Simulation summary

PBE+D3(BJ) predicts that a sheet of Bi2Se3 has an E<sub>vac</sub> − E<sub>VBM</sub> of 5.9 eV.
PBE0@PBE predicts that a free-standing 2D crystal of WO<sub>2</sub> (tungsten(IV) oxide) (two layers, parallel, O over a hollow) has an E<sub>vac</sub> − E<sub>VBM</sub> of 6.9 eV.